With MS0, we obtain for an ultrathin sheet of Hf3 Se2 in I4/mmm (1-layer-thick film) (remark: doubtful: the average over energy may be far from the value at the Fermi level itself, and can even change the other way) a DOS within ~0.2 eV of E<sub>F</sub> of 0.285 states/eV per atom.